Computed values

| Compound | Symmetry | System | Method | Calculated band gap [eV] |
|---|---|---|---|---|
| ordered ZnSn$_{0.5}$Ge$_{0.5}$As$_{2}$(100) surface | I$\bar{4}$ | 5.7 Å thick film | HSE06 | 0.47 |
| Na2PtSe2 | Cmc21 | (100) surface, 7.4 Å film | HISS | 1.84 |
| Sc$_{2}$Te$_{3}$ | R$\bar{3}$c | - | HISS | 1.15 |
| AgCuSnTe$_{3}$ | P2$_{1}$/m | - | r²SCAN | 0.00 |